{"compound": "In7P4As3", "space_group": "Cm, no. 8", "method": "DFT-PBEsol", "ΔE_f [eV/atom]": -0.21}
{"compound": "Ru3CoAl6", "space_group": "P3m1", "system": "+1% uniaxial strain along [1-100]", "method": "DFT-PBEsol", "mean density of states in a window of roughly ±0.2 eV centred on E_F [states/eV per atom]": 0.508, "total energy per atom referenced to zero strain [meV atom⁻¹]": 0.780, "σ (uniaxial, tension positive) [GPa]": 1.694}
{"compound": "MoVP2Br2", "space_group": "P-6m2, no. 187", "method": "rev-vdW-DF2", "mean density of states in a window of roughly ±0.2 eV centred on E_F [states/eV per atom]": 0.992}
{"compound": "NbWTe4", "space_group": "P-6m2", "method": "DFT (LDA)", "remark": "doubtful: it includes the strain energy of another functional's geometry", "ΔE_f [eV/atom]": -0.22}
{"compound": "GeSi3C4", "space_group": "P3m1", "method": "PET-OMat-S (machine-learned potential)", "ΔE_f [eV/atom]": -0.09}
{"compound": "ordered GaAs0.6Sb0.4", "space_group": "Cm, no. 8", "method": "DFT-PBE", "shortest bond length from As to its first coordination sphere [Å]": 2.496, "maximum distance from As to its first-shell neighbors [Å]": 2.534}
{"compound": "CaAl2ZrO6", "space_group": "R32", "method": "DFT-PBEsol", "volume [Å³/atom]": 9.8}
{"compound": "ordered Nb0.25Ta0.75O2", "space_group": "C2/m, no. 12", "system": "in the unit cell of NbV3O8", "method": "DFT-PBEsol", "average nearest-neighbour interatomic distance [Å]": 1.933, "mean distance between the tantalum site and the 6 closest atoms [Å]": 1.982}
{"compound": "GeSiN2O", "space_group": "P2_1, no. 4", "system": "+1.2% (001) biaxial strain", "method": "HSE06@PBE", "computed smallest direct gap [eV]": 5.222}
{"compound": "Ta3Mo2CrN6", "space_group": "P3m1", "method": "LAK", "remark": "doubtful: it includes the strain energy of another functional's geometry", "ΔE_f [eV/atom]": -0.59}
{"compound": "MoS2", "system": "free-standing 2D crystal, under an in-plane biaxial strain of +1.6%", "method": "GFN1-xTB (tight binding)", "total energy per atom referenced to zero strain [meV atom⁻¹]": 5.280, "avg. in-plane σ_2D (tension > 0) [N/m]": 1.650}
{"compound": "Cd3SeTe2", "space_group": "Imm2, no. 44", "system": "-0.75% (010) biaxial strain", "method": "DFT (r2SCAN)", "average electron effective mass [mₑ]": 0.09}